Calculated properties

Sr2NiF6 (P-3m1) was studied in HSE, where its bulk modulus B0 equals 84 GPa. Within GGA-PBEsol, Sn substituting for Tl in PdTl2Cl6 (Fm-3m) (1 in 8) is found to have a lattice constant a of 9.626 Å and a lattice volume change on a per-atom basis of -1.143 %. Hf2TaNbCr2N6 (C2) was studied in MS1, where its density of states within about 0.4 eV of the Fermi energy equals 0.375 states/eV per atom, its spin polarization ratio near the Fermi energy equals 10.30 % and its largest local magnetic moment (spin contribution) equals 2.639 μ_B. A Ge substitutional on Mn in B2 NiMn (Pm-3m) (substituted fraction x = 1/16) was studied in SevenNet-l3i5 (machine-learned potential), where its substitution energy E_sub equals -0.19 eV. Within optB88-vdW, a Ga substitutional on Al (site 4 of 4) in WMoCuAl9 (P312) (substituted fraction x = 1/27) (remark: doubtful: it includes the strain energy of another functional's geometry) is found to have a substitution energy E_sub of 0.39 eV. the GaAlPSb(010) surface (Cm) (8.2-Å-thick slab) was studied in r²SCAN, where its CBM depth below vacuum equals 3.74 eV. Cd substituting for Ag (site 3 of 3) in Ag2Cu (C2/m) (1 in 24) was studied in SG4, where its density of states within about 0.4 eV of the Fermi energy equals 0.287 states/eV per atom. Within rVV10, a Mn substitutional on Te (site 3 of 3) in monoclinic As2Te3 (substituted fraction x = 1/18) (remark: doubtful: the moment doesn't fit the electron count, so bands are partly filled on this k-mesh) is found to have a total magnetic moment per cell of 3.763 μ_B and a largest local magnetic moment (spin contribution) of 3.690 μ_B. A Cs substitutional on Fr in FrScSe2 (P63/mmc) (substituted fraction x = 1/8) was studied in DFT-LDA (remark: doubtful: it includes the strain energy of another functional's geometry), where its substitution energy E_sub equals -0.24 eV. Within PET-OMat-S (machine-learned potential), a neutral missing Al atom in Ba2Mg3Al (R-3m) (24-atom cell, μi = μi(pure element)) is found to have an energy of formation of 0.41 eV. Within GGA-PBEsol, the (11-20) surface of CsYCdBr6 (P312) (7.2 Å film) is found to have an ionization potential of 6.73 eV. Within MACE-MPA-0 (machine-learned potential), SrLa4Te5 (I4/mmm) is found to have a C44 of 11.14 GPa and a Poisson's ratio (Voigt–Reuss–Hill average) of 0.296. An atomically thin sheet of ZrP2O6F2 (P-3m1) (3-layer) was studied in r2SCAN-L, where its ionization potential equals 7.94 eV. the Zr4ZnGaC2(11-20) surface (P-6m2) (6.6-Å-thick slab) was studied in r²SCAN, where its mean nearest-neighbour distance equals 2.261 Å, its geometric slab thickness excluding atomic radii equals 4.923 Å and its shortest interatomic distance equals 2.130 Å. Ca3MgS3O (Amm2) was studied in r²SCAN (remark: doubtful: the cell and its end members may not have kept one structure), where its formation energy referenced to the Cmmm phases of Ca3MgO4 and Ca3MgS4 equals 64.97 meV atom⁻¹. Within HISS, NbTi3O8 (C2/m) is found to have a density of states within about 0.4 eV of the Fermi energy of 0.367 states/eV per atom.